[HSE06 on r2SCAN geometries] amorphous In-Ga-Zn oxide (In:Ga:Zn = 3:2:1), O atom (bonded to 2 In and 1 Ga at 1.82 to 2.18 Å), defect-free, quenched sample 8 (remark: such values missed their lab check; a learned potential made the glass): nuclear quadrupole coupling constant C_Q of ¹⁷O = 5.45 MHz
[RPBE//rev-vdW-DF2] the reaction SiH2Br2* → SiHBr2* + H* on Si-terminated hexagonal MoSi2(10-11) (remark: not checked against measurements; the surface itself rearranges; a bond is so stretched that an adsorbate may be little more than its pieces): ΔE of reaction with adsorbates at infinite separation = -0.55 eV
[harmonic transition-state theory on rev-vdW-DF2] reaction Cu(dmap)2* → Cu(dmap)* + dmap* on Al-terminated θ-CuAl2(001) precovered with 5.5 C2H5 per nm², 1.83 nm² cell, dmap: 1-dimethylamino-2-propoxide (remark: this method missed its lab check on clean surfaces' barriers; the surface itself rearranges; the layer rearranges into a higher form than its reference, and a lower one may exist; an adsorbed state may be short-lived; it may split as it lands; may be too fast, as any rise to the separated fragments isn't counted): log10(k_1/s⁻¹), forward step, T = 200 °C = 6.5, log10(k_1/s⁻¹), forward step, T = 300 °C = 7.5, log10(k_1/s⁻¹), forward step, T = 400 °C = 8.2
[r2SCAN-D4//rev-vdW-DF2] solid Cr(C11H10)(CO)3 (C11H10 has SMILES C1=CC2CC1c1ccccc12), molecular crystal, space group Pna21, 4 formula units per primitive cell (remark: the same calculation in rev-vdW-DF2 missed its lab check on differences between like compounds; melting and decomposition are ignored; this method overstates metal-organics' vapor pressures, on average over tenfold): log₁₀[p_vap(25 °C)/Pa] = -2.1, log₁₀[p_vap(75 °C)/Pa] = 0.5, log₁₀[p_vap(125 °C)/Pa] = 2.5, log₁₀[p_vap(175 °C)/Pa] = 4.0, subl. temp. (VP = 1 mmHg) = 388 K
[RPBE//r2SCAN+rVV10] Si0.5Ge0.5(100) p(2×2) buckled-dimer surface with 6.5 H atoms nm⁻² adsorbed on the initially clean surface, removal of one surface atom as SiH(g), simulation cell with a 1.23 nm² cross-section parallel to the surface (remark: not checked against measurements; an upper bound; one random arrangement of the alloy): E_rem, lowest value among the sites found, any ligands sourced from the surface = 5.22 eV
[r2SCAN on r2SCAN+rVV10 geometries] dehydrated a-SiO2 (strained, exposed Si sites, 1.4 free OH nm⁻²), intact adsorbed Zr(NEtMe)4, coverage 0.69 × 10¹⁴ cm⁻² (remark: one small patch, and a learned potential made the glass; the surface is metastable, as it has a lower form; at best metastable, as a reacted form is lower): change in vacuum level on adsorption (after minus before) = -0.93 eV
[PBEsol on r2SCAN+rVV10 geometries] isolated slab with 6 metal-atom layers built from bulk ferroelectric Pca21 HfO2 in the (100) orientation, polar along c, each face carrying 1 HCl per 25 Å² surface cell (remark: not checked against measurements; the bare film is only metastable): average adsorption energy E_ads per HCl molecule, referenced to the clean slab (negative if favourable) = -1.625 eV
[HSE06 on r2SCAN geometries] amorphous GaZnO_x (Ga/Zn = 1/5), O atom (bonded to 4 Zn; to 5 Zn without the defect; 3.00 Å from the defect) at an O vacancy holding two H (charge +2; as one H on metal and a hydroxyl; the missing O was bonded to 1 Ga and 3 Zn; nearest metals Ga at 1.7 Å, Zn at 2.1 Å, Zn at 2.1 Å, Zn at 2.3 Å and Zn at 3.4 Å) (remark: such values missed their lab check; a learned potential made the glass; the sign means little, as η is near 1): nuclear quadrupole coupling constant C_Q of ¹⁷O = -1.93 MHz
[ωB97X-D3(BJ)] metathesis reaction WH2Cl4 + AlH3 → WH3Cl3 + AlH2Cl in the gas phase: molar reaction entropy Δ_rS at T = 298 K and p = 1 bar = 11.1 J/(mol K), reaction zero-point energy change ΔE_ZPE = 8.4 kJ/mol
[r2SCAN molecular dynamics] initially clean Mo(110) surface with S at a coverage of 3.6 × 10¹⁴ cm⁻², recoil ejection of Mo from the surface, Mo kicked along the outward surface normal with 8.081 eV, bonded by 10 Mo-Mo and 1 Mo-S bonds, 1.68 Å beneath the topmost atom, 0.84 nm² supercell, T = 0 K, single trajectory: local magnetic moment in the atomic spheres of the Mo at 135.73 fs = 4.45 μB, local magnetic moment in the atomic spheres of the Mo at 173.95 fs = 4.51 μB, local magnetic moment in the atomic spheres of the Mo at 216.42 fs = 4.54 μB
[one-shot HSE06 on r2SCAN+rVV10 orbitals and geometries] unsupported (101) thin film of I41/amd anatase TiO2 with a thickness of 6 metal-atom layers, 2×1 supercell, non-passivated, 2 La_Ti and 1 V_O in each 39 Å² cell, dopants placed in the outermost cation layer (remark: not checked against measurements): solution energy (taking up hexagonal La2O3 and giving off rutile TiO2) = 0.456 eV per La
[r2SCAN+rVV10] AlN(0001), with OH on three in four of the top Al atoms and H2O on the rest, etch step *Al + *OH + HCl(g) + H2O(g) → *Al-Cl + H2O(g) + H2O(g) (HCl turning OH into H2O, with H2O as the proton's relay), 1.00 nm² cell (remark: not checked against measurements; a better way to the gas may need less; other bonds change too; the polar slab has an unscreened field; the product has a lower form; the product is barely a minimum; the surface is metastable, as it has a lower form): product desorption energy (total for both gas molecules) = 2.85 eV